formula; symmetry; theory; result
Li4RuH6; R-3c; DFT-r2SCAN; "average QTAIM charge of Li 0.88 e; average QTAIM charge of Ru -0.15 e; average QTAIM charge of H -0.56 e"
Ho3Cu4Sn4; C2/m; DFT-r2SCAN; "average QTAIM charge of Ho 1.53 e; average QTAIM charge of Cu -0.37 e; average QTAIM charge of Sn -0.78 e"